Computed values

At the r2SCAN level, the (11-1) surface of ScIn3N4 (Cm) shows an E_surf of 1.5 J m⁻².

At the r2SCAN level, Sm2MnRhO6 (P21/c) (remark: 4f moments left out) shows a highest magnetic moment on any atom of 3.15 μB, a net magnetization of 0.00 T and an energy of the lowest non-ferromagnetic order relative to the ferromagnetic state of -12 meV per magnetic atom.